Simulation summary

amorphous InGaZnO4, Zn atom (bonded to 4 O; 3.83 Å from the defect) at an O vacancy (charge +2; the missing O was bonded to 2 In and 1 Ga; nearest metals Ga at 2.4 Å, In at 2.5 Å, In at 2.5 Å, Ga at 3.0 Å and Zn at 3.1 Å) by r2SCAN (remark: not checked against measurements; a learned potential made the glass; without the cell's charged background, about 0.2 eV higher per unit of positive charge; with the core hole its sign may differ) -> Zn 1s binding energy shift in the initial-state approximation, relative to the Zn mean in the pristine film -0.32 eV, Zn 1s binding energy shift without final-state effects, relative to the same atom in the absence of the defect 0.18 eV
amorphous indium gallium zinc oxide with an atomic ratio of In:Ga:Zn = 1:1:4, Zn atom (bonded to 4 O; 3.57 Å from the defect) at interstitial H (charge -1; as a hydroxyl; nearest metals Zn at 2.2 Å, Zn at 2.4 Å, Zn at 2.4 Å, Ga at 2.6 Å and In at 2.9 Å) by r2SCAN (remark: not checked against measurements; a learned potential made the glass; it may ionize in a larger cell; metals trap two of the electrons, and in HSE06 such forms are almost never as stable as charge +1; without the cell's charged background, about 0.2 eV higher per unit of positive charge; with the core hole its sign may differ) -> Zn 1s binding energy shift in the initial-state approximation, relative to the Zn mean in the pristine film -0.18 eV, Zn 1s binding energy shift without final-state effects, relative to the same atom in the absence of the defect -0.01 eV
amorphous Ga-Zn-O with Ga:Zn = 1:5, Zn atom (bonded to 4 O; 3.26 Å from the defect) at an O vacancy holding two H (charge +2; as one H on metal and a hydroxyl; the missing O was bonded to 2 Ga and 1 Zn; nearest metals Ga at 1.4 Å, Zn at 1.9 Å, Ga at 2.3 Å, Zn at 3.6 Å and Zn at 3.6 Å) by r2SCAN (remark: not checked against measurements; a learned potential made the glass; includes a lasting rearrangement of the glass; without the cell's charged background, about 0.2 eV higher per unit of positive charge; with the core hole its sign may differ) -> Zn 1s binding energy shift in the initial-state approximation, relative to the Zn mean in the pristine film -0.26 eV, Zn 1s binding energy shift without final-state effects, relative to the same atom in the absence of the defect -0.02 eV
amorphous indium gallium zinc oxide with an atomic ratio of In:Ga:Zn = 1:3:6, Zn atom (with a share of the trapped electrons; neighbours O at 1.97, 1.98 and 2.02 Å; nearest metal Zn at 2.34 Å; 3.72 Å from the defect) at interstitial H (charge -1; as a hydroxyl; nearest metals Zn at 2.4 Å, Zn at 2.5 Å, Ga at 2.8 Å, Ga at 2.9 Å and Zn at 2.9 Å) by r2SCAN (remark: not checked against measurements; a learned potential made the glass; it may ionize in a larger cell; metals trap two of the electrons, and in HSE06 such forms are almost never as stable as charge +1; without the cell's charged background, about 0.2 eV higher per unit of positive charge; with the core hole its sign may differ) -> Zn 1s binding energy shift in the initial-state approximation, relative to the Zn mean in the pristine film -0.01 eV, Zn 1s binding energy shift without final-state effects, relative to the same atom in the absence of the defect 0.27 eV